Simulation summary

formula	space group	theory	remark	result
Li2SrO2	#141	DFT-r2SCAN	-	V/N 13.6 Å3/atom
WC-type molybdenum mononitride	#187	DFT (LDA)	without LO-TO splitting	highest-frequency Γ mode without LO–TO splitting 521 cm⁻¹
ZnSnS2	#156	DFT-r2SCAN	-	softest optical mode frequency at q = 0 (negative if unstable) 52.70 cm⁻¹
Al3InP2Sb2	#115	evGW0@PBEsol	-	computed minimum vertical band gap 1.786 eV